Simulation summary

According to PBEsol ΔSCF on r²SCAN+rVV10 geometries, a surface Ru atom (bonded to H and 9 Ru; 1.2 Å below the adsorbate-free surface's top heavy atom) beside reacted ZnEt2 (split into C2H5Zn (on Ru) and C2H5 (on Ru)) on Ru(0001) slab with an ordered (2×2) overlayer of O adatoms in threefold hcp positions (¼ monolayer) (adsorbed at a surface density of 0.57 × 10¹⁴ per cm²) (remark: its lab check passed, but had no case like this; other products may be lower) has an E$_B$(Ru 3d5/2) (E$_F$ = 0, calibrated to one experimental line) of 279.59 eV and a Ru 3d5/2 CLS relative to the substrate component of -0.41 eV. According to r2SCAN meta-GGA, the (Si$_{\mathrm{Hf}}$–Nb$_{\mathrm{Hf}}$) defect complex in monoclinic HfO$_2$ (charge 0, C1 symmetry, local vibrational mode: the 2nd highest of 2, mainly a stretch of O-Si) (remark: its lab check passed, but had no case like this; may lie within the host's longitudinal optical band) has a ²⁸Si→³⁰Si isotope shift of the harmonic frequency for the defect's Si atom of -7.0 cm^-1 and a ¹⁶O → ¹⁸O isotope shift of the harmonic frequency for an O atom 1.66 Å from the defect Si atom of -27.1 cm^-1. According to PBEsol on r²SCAN geometries, vacancy-mediated migration of Si in CMo (P$\bar{6}$m2) (C-site species + V_C pair, chemical-potential range cut off by elemental precipitation or spontaneous vacancies, stability against other compounds not imposed) (remark: the same calculation in r2SCAN missed its lab check; diffusion in real samples may be far faster) has a Mo-rich activation energy for diffusion via equilibrium vacancies of 3.87 eV and a C-rich activation energy for diffusion via equilibrium vacancies of 4.32 eV. According to PBE0-D3(BJ)//ωB97X-D3(BJ), the homogeneous gas-phase protolytic reaction between AlH(CH$_3$)F and HF producing AlHF$_2$ and CH$_4$ has an enthalpy of reaction at 298 K of -174.6 kJ/mol. According to HISS, the point defect N$_{\mathrm{O}}$ in monoclinic O$_2$Zr (on O bonded to 4 Zr at 2.21 Å on average, magnetization 1 μB per cell at charge 0 and 0 μB per cell at charge -1, not the lowest-energy form at charge 0) (remark: one charge is never the lowest (negative U); this method missed its lab check) has an E(-/0) - E$_{VBM}$ of 2.07 eV and an E$_{CBM}$ - E(-/0) of 4.06 eV. At the rev-vdW-DF2 level, an ordered monolayer of the amine C12H27N (R-NH2 → RNH2*, R = dodecyl) on bare (100) surface of TiC (5.36 molecules per square nanometre, with 1 in the computational cell) (remark: this kind of calculation missed its lab check; such tilts were far too large) shows a cant angle of the chains from the surface normal of 23 deg. According to r²SCAN+rVV10//rev-vdW-DF2, dissociation of adsorbed SiI$_3$N(CH$_3$)$_2$ into SiI$_2$N(CH$_3$)$_2$* and I* on Si-terminated Mo$_5$Si$_3$(110) (remark: not checked against measurements) has a reaction energy with each species adsorbed separately of -1.94 eV. According to DD-r²SCAN, the (S$_{\mathrm{N}}$–Li$_{\mathrm{Al}}$) defect complex in 2H-AlN (ground-state configuration in each charge state) (remark: not checked against measurements) has a lowest principal value of the elastic dipole tensor for q = +1, E$_F$ = E$_{VBM}$ (positive = expansive) of 16.7 eV, a P$_2$ (principal elastic dipole components ordered P$_1$ ≤ P$_2$ ≤ P$_3$, positive = expansive), q = +1, E$_F$ = E$_{VBM}$ of 16.8 eV and a most positive principal value of the elastic dipole tensor for charge state +1, Fermi level pinned at the VBM (positive for an expansive defect) of 21.3 eV. According to optB88-vdW//rev-vdW-DF2, (CH₃)₂NNH₂* → N(CH₃)₂* + NH₂* on CH₂CHCH₂-precovered Rh(111) (3.0 CH₂CHCH₂/nm²) (simulation cell of 1.01 nm² in the surface plane) (remark: the same calculation in rev-vdW-DF2 missed its lab check on clean surfaces' barriers) has an activation energy (E$_a$) relative to the adsorbed reactant state of 0.42 eV and a transition-state destabilisation relative to the clean surface, both energies referenced to the gas (positive = less stable) of 0.82 eV. At the r²SCAN on r²SCAN+rVV10 geometries level, a Cl atom (bonded to 3 Cu of the surface) of reacted WO2Cl2 (split into ClO2W (on Cu) and Cl (on Cu)) on bare Cu(111) surface (adsorbed at a surface density of 1.14 × 10¹⁴ per cm²) (remark: other products may be lower) shows a Q$_{Bader}$ of Cl (ground state) of -0.53 e, a net Bader charge of the core-ionized chlorine atom, core-hole charge included of -0.02 e and a number of electrons gained by the adsorbate on core-hole formation from Bader analysis, which overestimates the charge transfer of 0.57. According to r²SCAN on r²SCAN+rVV10 geometries, a surface O atom (bonded to 2 Ga, and to Al of the adsorbate; 0.4 Å above the adsorbate-free surface's top heavy atom) beside reacted AlEt3 (split into C4H10Al (on Ga and O) and C2H5 (on Ga)) on bare (010) β-Ga$_2$O$_3$ (adsorbed at a surface density of 0.73 × 10¹⁴ per cm²) (remark: the surface is metastable, as it has a lower form; other products may be lower) has a Q$_{Bader}$ of O (ground state) of -1.41 e and a net Bader charge of the core-ionized oxygen atom, core-hole charge included of -0.85 e. According to r2SCAN meta-GGA, the Te vacancy at the Te-core 30° Shockley partial in CdTe (F$\bar{4}$3m) (b = (1/6)⟨112⟩, line along ⟨110⟩, gliding on (111), most stable core structure found, 18.5 Å of dislocation line per defect) (remark: this method missed its lab check in Si; includes the potential of a charged line, which depends on the cell) has a dislocation binding energy for a Fermi level 0.51 eV above the valence band maximum, positive if attractive of 1.66 eV and a dislocation binding energy for a Fermi level 1.12 eV above the valence band maximum, positive if attractive of 0.98 eV. At the HSE06 on r²SCAN geometries level, an O atom (bonded to 1 Ga and 3 Zn; 3.73 Å from the defect) at an O vacancy (charge +2; the missing O was bonded to 1 Ga and 3 Zn; nearest metals Zn at 2.2 Å, Ga at 2.3 Å, Zn at 2.5 Å, Zn at 2.6 Å and Ga at 3.1 Å) in a-InGaZnO (In:Ga:Zn = 1:3:6) (remark: such values missed their lab check; a learned potential made the glass; includes a lasting rearrangement of the glass) shows an electric quadrupole coupling constant C_Q of the O-17 nucleus of 2.43 MHz. According to DD-RSH-CAM, the point defect Co$_{\mathrm{Ti}}$ in anatase O$_2$Ti (remark: less sure for a partly filled d or f shell; a charge may not be stable; this method missed its lab check) has an E(3-/2-) - E$_{VBM}$ of 4.51 eV and an E$_{CBM}$ - E(3-/2-) of 0.15 eV. At the r²SCAN+rVV10 level, a 4-atom Bi cluster on W(110), with half a layer of O in threefold hollows (2×1) (lowest heaped or upright form) shows a r$_{min}$(Bi-Bi) within the cluster of 2.99 Å, a shortest adsorbate–W(surface) distance of 2.96 Å, a q$_B$(cluster) of 0.28 e, a net spin magnetization of the cluster by Hirshfeld partitioning of 0.0 μ_B and a binding energy of the cluster to the surface, relative to the free cluster in the same frozen geometry (positive if bound) of 3.60 eV. At the HISS level, the V_GaH_2 complex near the Al$_2$O$_3$/GaN(0001) interface (Ga-face GaN(0001)/Al$_2$O$_3$, interface no. 1, 3.4 Å on the GaN side) (remark: one site in one model; includes a wider rearrangement of the stack; the same calculation in HSE06 missed its lab check) shows an ε(+3/+2) − E$_{VBM}$, GaN of 1.32 eV and an ε(+2/-1) − E$_{VBM}$, GaN of 1.67 eV.